Relaxed structures from a DFT study of In at the coincidence interface of Ir(111) with Ti-terminated TiN(111)

They can include metastable forms and reference structures, such as a clean host or a free molecule. Learned potentials proposed many of the starting structures, and made any amorphous part.

A slab (InIr96N39Ti52, net moment 7.3 μB), relaxed in r2SCAN with the first 42 atoms held:
188
Lattice="10.8748 0 0 -5.4374 9.4178 0 0 0 33.45" pbc="T T F"
N 9.21 0.513 12.511
N 1.273 1.18 12.511
N 4.221 1.892 12.548
N 7.12 2.71 12.548
N -0.82 3.412 12.482
N 2.065 4.091 12.491
N 4.962 4.812 12.548
N -2.931 5.579 12.491
N -0.003 6.277 12.458
N 2.887 7.002 12.482
N 5.82 7.72 12.511
N -2.076 8.417 12.482
N 0.857 9.162 12.491
Ti 2.953 0.66 13.664
Ti 5.983 1.402 13.664
Ti 8.821 2.228 13.664
Ti 0.802 2.857 13.676
Ti 3.657 3.531 13.664
Ti 6.663 4.481 13.664
Ti -1.256 5.127 13.667
Ti 1.619 5.767 13.667
Ti 4.529 6.525 13.664
Ti -3.367 7.29 13.676
Ti -0.372 7.937 13.667
Ti 2.556 8.684 13.676
Ti 5.435 9.417 13.651
Ir -0.034 1.551 15.805
Ir -1.351 3.859 15.848
Ir -0.003 6.277 15.814
Ir 2.764 6.319 15.848
Ir 4.106 8.614 15.805
Ir -4.081 8.667 15.805
Ir -1.423 8.653 15.848
Ir 8.103 1.493 15.865
Ir 2.675 1.649 15.865
Ir 1.406 3.979 15.853
Ir -2.698 6.206 15.853
Ir 5.525 6.271 15.865
Ir 1.283 8.647 15.853
Ir 5.364 1.596 15.988
Ir 6.804 3.847 15.988
Ir 4.135 3.97 15.988
In 5.433 3.134 4.228
Ti 2.937 0.736 6.494
Ti 5.851 1.461 6.537
Ti 8.762 2.175 6.494
Ti 0.84 2.901 6.494
Ti 3.775 3.614 6.537
Ti 6.677 4.336 6.536
Ti -1.267 5.073 6.496
Ti 1.671 5.784 6.496
Ti 4.604 6.501 6.494
Ti -3.348 7.235 6.494
Ti -0.414 7.973 6.496
Ti 2.499 8.694 6.494
Ti 5.434 9.416 6.49
N 4.596 0.236 7.615
N 7.532 0.965 7.615
N -0.421 1.692 7.596
N 2.505 2.407 7.615
N 8.366 3.862 7.614
N 0.411 4.585 7.604
N 3.342 5.314 7.614
N 6.267 6.039 7.615
N -1.675 6.764 7.604
N 1.255 7.48 7.604
N 4.177 8.206 7.596
N -3.764 8.931 7.596
N 5.435 3.137 7.668
Ti 9.201 0.485 8.811
Ti 1.255 1.202 8.81
Ti 4.184 1.926 8.842
Ti 7.11 2.659 8.842
Ti -0.842 3.378 8.813
Ti 2.083 4.098 8.819
Ti 5.012 4.827 8.842
Ti -2.932 5.559 8.819
Ti -0.003 6.277 8.807
Ti 2.927 6.999 8.813
Ti 5.849 7.725 8.81
Ti -2.093 8.453 8.814
Ti 0.841 9.172 8.819
N 2.926 0.713 10.067
N 5.857 1.45 10.081
N 8.788 2.178 10.066
N 0.839 2.89 10.057
N 3.762 3.615 10.081
N 6.685 4.347 10.081
N -1.257 5.069 10.052
N 1.67 5.795 10.052
N 4.589 6.522 10.067
N -3.357 7.241 10.058
N -0.422 7.966 10.052
N 2.509 8.699 10.058
N 5.435 9.416 10.06
Ti 4.614 0.231 11.319
Ti 7.543 0.976 11.311
Ti -0.409 1.694 11.293
Ti 2.508 2.392 11.312
Ti 8.362 3.879 11.319
Ti 0.422 4.585 11.307
Ti 3.329 5.302 11.319
Ti 6.252 6.044 11.311
Ti -1.68 6.754 11.307
Ti 1.25 7.491 11.307
Ti 4.168 8.217 11.294
Ti -3.768 8.919 11.293
Ti 5.434 3.137 11.357
Ir 1.344 0.803 18.115
Ir 9.502 0.763 18.115
Ir 0.006 3.153 18.119
Ir -1.342 5.479 18.135
Ir 1.358 5.517 18.135
Ir -2.713 7.833 18.119
Ir -0.025 7.837 18.136
Ir 2.699 7.848 18.119
Ir 5.458 7.848 18.115
Ir 4.033 0.783 18.155
Ir 6.756 0.759 18.151
Ir 5.435 3.138 18.193
Ir 8.176 3.103 18.155
Ir 2.714 3.184 18.151
Ir 4.094 5.53 18.155
Ir 6.834 5.472 18.151
Ir 8.152 0 20.343
Ir -1.349 2.342 20.345
Ir 1.36 2.354 20.343
Ir 0.009 4.705 20.344
Ir -1.368 7.055 20.344
Ir 1.355 7.073 20.345
Ir 4.08 7.079 20.345
Ir 6.795 7.06 20.343
Ir -2.737 9.412 20.345
Ir 5.436 9.417 20.333
Ir 6.797 2.344 20.364
Ir 4.068 2.356 20.364
Ir -2.708 4.693 20.354
Ir 2.724 4.726 20.354
Ir 5.443 4.714 20.364
Ir -0.021 9.413 20.354
Ir 0 1.566 22.577
Ir 2.713 1.566 22.578
Ir 5.435 1.566 22.578
Ir 8.159 1.566 22.578
Ir -1.358 3.921 22.57
Ir 1.358 3.922 22.57
Ir 4.075 3.925 22.578
Ir 6.798 3.923 22.578
Ir -2.72 6.278 22.57
Ir -0.002 6.277 22.564
Ir 2.718 6.281 22.571
Ir 5.436 6.282 22.578
Ir -4.082 8.632 22.577
Ir -1.364 8.631 22.571
Ir 1.359 8.632 22.57
Ir 4.078 8.634 22.577
Ir 1.358 0.783 24.786
Ir 4.076 0.782 24.783
Ir 6.796 0.783 24.782
Ir 9.516 0.783 24.787
Ir 0.001 3.138 24.782
Ir 2.717 3.139 24.782
Ir 5.437 3.139 24.784
Ir 8.158 3.137 24.783
Ir -1.358 5.491 24.779
Ir 1.358 5.495 24.779
Ir 4.077 5.495 24.783
Ir 6.797 5.493 24.782
Ir -2.72 7.845 24.782
Ir -0.003 7.846 24.779
Ir 2.716 7.849 24.783
Ir 5.436 7.848 24.787
Ir 8.155 0.001 26.956
Ir -1.358 2.354 26.956
Ir 1.362 2.353 26.956
Ir 4.078 2.353 26.954
Ir 6.796 2.354 26.954
Ir -2.718 4.707 26.953
Ir 0.002 4.707 26.952
Ir 2.719 4.708 26.953
Ir 5.437 4.708 26.954
Ir -1.36 7.061 26.952
Ir 1.359 7.064 26.952
Ir 4.077 7.063 26.955
Ir 6.795 7.06 26.956
Ir -5.438 9.417 26.958
Ir -2.719 9.415 26.956
Ir -0.002 9.417 26.953

A slab (InIr96N39Ti52, net moment 7.3 μB), relaxed in r2SCAN with the first 42 atoms held:
188
Lattice="10.8748 0 0 -5.4374 9.4178 0 0 0 33.45" pbc="T T F"
N 9.21 0.513 12.511
N 1.273 1.18 12.511
N 4.221 1.892 12.548
N 7.12 2.71 12.548
N -0.82 3.412 12.482
N 2.065 4.091 12.491
N 4.962 4.812 12.548
N -2.931 5.579 12.491
N -0.003 6.277 12.458
N 2.887 7.002 12.482
N 5.82 7.72 12.511
N -2.076 8.417 12.482
N 0.857 9.162 12.491
Ti 2.953 0.66 13.664
Ti 5.983 1.402 13.664
Ti 8.821 2.228 13.664
Ti 0.802 2.857 13.676
Ti 3.657 3.531 13.664
Ti 6.663 4.481 13.664
Ti -1.256 5.127 13.667
Ti 1.619 5.767 13.667
Ti 4.529 6.525 13.664
Ti -3.367 7.29 13.676
Ti -0.372 7.937 13.667
Ti 2.556 8.684 13.676
Ti 5.435 9.417 13.651
Ir -0.034 1.551 15.805
Ir -1.351 3.859 15.848
Ir -0.003 6.277 15.814
Ir 2.764 6.319 15.848
Ir 4.106 8.614 15.805
Ir -4.081 8.667 15.805
Ir -1.423 8.653 15.848
Ir 8.103 1.493 15.865
Ir 2.675 1.649 15.865
Ir 1.406 3.979 15.853
Ir -2.698 6.206 15.853
Ir 5.525 6.271 15.865
Ir 1.283 8.647 15.853
Ir 5.364 1.596 15.988
Ir 6.804 3.847 15.988
Ir 4.135 3.97 15.988
In 7.515 0.966 4.223
Ti 10.854 0.003 6.49
Ti 2.93 0.731 6.495
Ti 5.864 1.445 6.537
Ti 8.768 2.164 6.531
Ti 0.825 2.902 6.496
Ti 3.761 3.61 6.502
Ti 6.692 4.328 6.499
Ti -1.256 5.061 6.495
Ti 1.681 5.8 6.496
Ti 4.591 6.52 6.495
Ti -3.351 7.243 6.493
Ti -0.411 7.982 6.494
Ti 2.506 8.706 6.53
N 4.594 0.238 7.616
N -0.414 1.69 7.609
N 2.504 2.412 7.609
N 5.432 3.143 7.619
N 8.36 3.868 7.616
N 0.42 4.59 7.605
N 3.346 5.305 7.609
N 6.266 6.031 7.6
N -1.674 6.761 7.596
N 1.25 7.482 7.61
N 4.183 8.208 7.611
N -3.77 8.935 7.596
N 7.526 0.969 7.663
Ti 9.203 0.485 8.83
Ti 1.255 1.202 8.811
Ti 4.18 1.931 8.83
Ti 7.104 2.663 8.842
Ti -0.84 3.384 8.82
Ti 2.087 4.099 8.813
Ti 5.015 4.827 8.823
Ti -2.936 5.557 8.811
Ti -0.005 6.278 8.806
Ti 2.927 6.995 8.82
Ti 5.851 7.726 8.811
Ti -2.091 8.451 8.813
Ti 0.838 9.174 8.831
N 2.928 0.715 10.064
N 5.854 1.453 10.081
N 8.785 2.181 10.072
N 0.842 2.892 10.057
N 3.763 3.617 10.073
N 6.682 4.351 10.076
N -1.259 5.072 10.052
N 1.669 5.792 10.052
N 4.592 6.518 10.064
N -3.356 7.239 10.056
N -0.424 7.965 10.055
N 2.507 8.698 10.065
N -5.436 9.415 10.063
Ti 4.612 0.234 11.318
Ti 7.543 0.978 11.317
Ti -0.408 1.696 11.297
Ti 2.508 2.392 11.31
Ti 8.361 3.879 11.318
Ti 0.423 4.586 11.307
Ti 3.33 5.301 11.316
Ti 6.251 6.044 11.309
Ti -1.681 6.754 11.307
Ti 1.249 7.49 11.309
Ti 4.168 8.215 11.296
Ti -3.767 8.919 11.294
Ti 5.433 3.138 11.352
Ir 1.343 0.803 18.115
Ir 9.501 0.763 18.116
Ir 0.005 3.152 18.119
Ir -1.343 5.479 18.135
Ir 1.357 5.517 18.135
Ir -2.715 7.833 18.119
Ir -0.026 7.837 18.135
Ir 2.698 7.848 18.119
Ir 5.457 7.848 18.115
Ir 4.032 0.782 18.155
Ir 6.756 0.759 18.151
Ir 5.434 3.138 18.193
Ir 8.175 3.102 18.156
Ir 2.713 3.183 18.151
Ir 4.093 5.53 18.155
Ir 6.833 5.472 18.151
Ir 8.151 0 20.343
Ir -1.35 2.341 20.345
Ir 1.359 2.354 20.343
Ir 0.007 4.705 20.345
Ir -1.37 7.054 20.344
Ir 1.353 7.072 20.345
Ir 4.079 7.078 20.345
Ir 6.794 7.059 20.343
Ir -2.738 9.411 20.345
Ir 5.434 9.416 20.334
Ir 6.796 2.344 20.364
Ir 4.066 2.356 20.364
Ir -2.709 4.692 20.354
Ir 2.722 4.725 20.354
Ir 5.441 4.714 20.364
Ir -0.022 9.413 20.354
Ir -0.002 1.565 22.577
Ir 2.711 1.565 22.578
Ir 5.433 1.565 22.578
Ir 8.157 1.565 22.578
Ir -1.36 3.92 22.57
Ir 1.355 3.921 22.57
Ir 4.073 3.924 22.578
Ir 6.796 3.922 22.578
Ir -2.723 6.277 22.57
Ir -0.004 6.276 22.564
Ir 2.715 6.28 22.571
Ir 5.434 6.281 22.578
Ir -4.084 8.632 22.577
Ir -1.366 8.63 22.571
Ir 1.356 8.631 22.57
Ir 4.076 8.633 22.577
Ir 1.356 0.782 24.786
Ir 4.073 0.781 24.783
Ir 6.793 0.782 24.782
Ir 9.514 0.782 24.787
Ir -0.001 3.137 24.782
Ir 2.715 3.138 24.782
Ir 5.434 3.138 24.784
Ir 8.155 3.136 24.783
Ir -1.361 5.49 24.779
Ir 1.356 5.494 24.779
Ir 4.074 5.494 24.783
Ir 6.794 5.492 24.782
Ir -2.723 7.844 24.782
Ir -0.005 7.845 24.779
Ir 2.714 7.848 24.783
Ir 5.434 7.847 24.787
Ir 8.152 0 26.956
Ir 1.359 2.352 26.956
Ir 4.075 2.352 26.954
Ir 6.794 2.353 26.954
Ir 9.514 2.353 26.955
Ir -0.001 4.706 26.952
Ir 2.717 4.707 26.953
Ir 5.435 4.707 26.954
Ir 8.154 4.705 26.953
Ir -1.363 7.06 26.952
Ir 1.356 7.063 26.952
Ir 4.074 7.062 26.956
Ir 6.793 7.059 26.956
Ir -2.722 9.414 26.956
Ir -0.004 9.416 26.953
Ir 5.435 9.416 26.958

A slab (InIr96N39Ti52, net moment 7.3 μB), relaxed in r2SCAN with the first 42 atoms held:
188
Lattice="10.8748 0 0 -5.4374 9.4178 0 0 0 33.45" pbc="T T F"
N 9.21 0.513 12.511
N 1.273 1.18 12.511
N 4.221 1.892 12.548
N 7.12 2.71 12.548
N -0.82 3.412 12.482
N 2.065 4.091 12.491
N 4.962 4.812 12.548
N -2.931 5.579 12.491
N -0.003 6.277 12.458
N 2.887 7.002 12.482
N 5.82 7.72 12.511
N -2.076 8.417 12.482
N 0.857 9.162 12.491
Ti 2.953 0.66 13.664
Ti 5.983 1.402 13.664
Ti 8.821 2.228 13.664
Ti 0.802 2.857 13.676
Ti 3.657 3.531 13.664
Ti 6.663 4.481 13.664
Ti -1.256 5.127 13.667
Ti 1.619 5.767 13.667
Ti 4.529 6.525 13.664
Ti -3.367 7.29 13.676
Ti -0.372 7.937 13.667
Ti 2.556 8.684 13.676
Ti 5.435 9.417 13.651
Ir -0.034 1.551 15.805
Ir -1.351 3.859 15.848
Ir -0.003 6.277 15.814
Ir 2.764 6.319 15.848
Ir 4.106 8.614 15.805
Ir -4.081 8.667 15.805
Ir -1.423 8.653 15.848
Ir 8.103 1.493 15.865
Ir 2.675 1.649 15.865
Ir 1.406 3.979 15.853
Ir -2.698 6.206 15.853
Ir 5.525 6.271 15.865
Ir 1.283 8.647 15.853
Ir 5.364 1.596 15.988
Ir 6.804 3.847 15.988
Ir 4.135 3.97 15.988
In -0.005 6.281 4.234
Ti 2.926 0.721 6.497
Ti 5.849 1.444 6.505
Ti 8.782 2.173 6.496
Ti 0.826 2.921 6.491
Ti 3.76 3.625 6.505
Ti 6.693 4.345 6.505
Ti -1.255 5.069 6.52
Ti 1.669 5.797 6.519
Ti 4.595 6.519 6.496
Ti -3.325 7.236 6.491
Ti -0.425 7.967 6.519
Ti 2.489 8.675 6.492
Ti 5.433 9.416 6.487
N 4.596 0.248 7.617
N 7.529 0.965 7.605
N -0.416 1.69 7.599
N 2.505 2.41 7.604
N 5.435 3.138 7.613
N 8.357 3.857 7.617
N 0.417 4.585 7.627
N 3.351 5.309 7.617
N 6.269 6.038 7.605
N -1.679 6.759 7.628
N 1.253 7.487 7.627
N 4.176 8.213 7.599
N -3.769 8.928 7.598
Ti 9.199 0.483 8.809
Ti 1.253 1.205 8.809
Ti 4.183 1.928 8.826
Ti 7.108 2.659 8.826
Ti -0.846 3.376 8.823
Ti 2.092 4.097 8.822
Ti 5.012 4.826 8.826
Ti -2.938 5.552 8.822
Ti -0.003 6.277 8.827
Ti 2.932 6.998 8.823
Ti 5.852 7.726 8.809
Ti -2.094 8.458 8.823
Ti 0.837 9.182 8.823
N 2.927 0.718 10.065
N 5.856 1.453 10.075
N 8.783 2.176 10.064
N 0.84 2.892 10.057
N 3.765 3.615 10.075
N 6.683 4.345 10.075
N -1.261 5.067 10.059
N 1.674 5.793 10.059
N 4.592 6.519 10.064
N -3.356 7.239 10.057
N -0.422 7.971 10.059
N 2.507 8.7 10.057
N 5.435 9.416 10.057
Ti 4.613 0.233 11.319
Ti 7.544 0.977 11.31
Ti -0.408 1.694 11.295
Ti 2.508 2.39 11.31
Ti 5.434 3.138 11.349
Ti 8.361 3.878 11.319
Ti 0.422 4.584 11.31
Ti 3.329 5.301 11.319
Ti 6.25 6.045 11.31
Ti -1.681 6.754 11.31
Ti 1.25 7.492 11.31
Ti 4.168 8.217 11.295
Ti -3.769 8.919 11.295
Ir 1.344 0.803 18.115
Ir 9.502 0.763 18.116
Ir 0.006 3.152 18.119
Ir -1.343 5.479 18.135
Ir 1.357 5.517 18.135
Ir -2.714 7.833 18.119
Ir -0.025 7.837 18.136
Ir 2.699 7.848 18.119
Ir 5.457 7.848 18.115
Ir 4.033 0.783 18.156
Ir 6.756 0.759 18.152
Ir 5.434 3.138 18.193
Ir 8.176 3.102 18.156
Ir 2.713 3.184 18.151
Ir 4.094 5.53 18.155
Ir 6.833 5.472 18.151
Ir 8.152 0 20.343
Ir -1.349 2.341 20.345
Ir 1.36 2.354 20.343
Ir 0.008 4.705 20.344
Ir -1.369 7.055 20.344
Ir 1.354 7.072 20.345
Ir 4.08 7.079 20.345
Ir 6.795 7.06 20.343
Ir -2.737 9.412 20.345
Ir 5.435 9.417 20.334
Ir 6.797 2.344 20.364
Ir 4.068 2.356 20.364
Ir -2.708 4.693 20.354
Ir 2.723 4.726 20.354
Ir 5.442 4.714 20.364
Ir -0.021 9.413 20.354
Ir -0.001 1.566 22.577
Ir 2.713 1.566 22.578
Ir 5.435 1.566 22.578
Ir 8.159 1.566 22.578
Ir -1.359 3.921 22.571
Ir 1.357 3.922 22.57
Ir 4.074 3.925 22.578
Ir 6.797 3.923 22.578
Ir -2.721 6.278 22.571
Ir -0.002 6.277 22.564
Ir 2.717 6.281 22.571
Ir 5.435 6.282 22.578
Ir -4.083 8.632 22.577
Ir -1.365 8.631 22.571
Ir 1.358 8.632 22.57
Ir 4.078 8.634 22.577
Ir 1.357 0.783 24.787
Ir 4.075 0.782 24.783
Ir 6.795 0.783 24.783
Ir 9.515 0.783 24.787
Ir 0 3.138 24.783
Ir 2.717 3.139 24.782
Ir 5.436 3.138 24.784
Ir 8.157 3.137 24.783
Ir -1.359 5.491 24.78
Ir 1.357 5.495 24.779
Ir 4.076 5.495 24.783
Ir 6.796 5.493 24.782
Ir -2.721 7.845 24.782
Ir -0.004 7.846 24.779
Ir 2.715 7.849 24.783
Ir 5.435 7.848 24.787
Ir 8.154 0.001 26.956
Ir -1.359 2.354 26.956
Ir 1.361 2.353 26.956
Ir 4.077 2.353 26.954
Ir 6.796 2.354 26.954
Ir 0.001 4.707 26.952
Ir 2.719 4.708 26.953
Ir 5.436 4.707 26.954
Ir 8.156 4.706 26.953
Ir -1.361 7.06 26.952
Ir 1.358 7.063 26.952
Ir 4.076 7.063 26.956
Ir 6.795 7.06 26.956
Ir -2.72 9.415 26.956
Ir -0.002 9.417 26.953
Ir 5.436 9.417 26.958
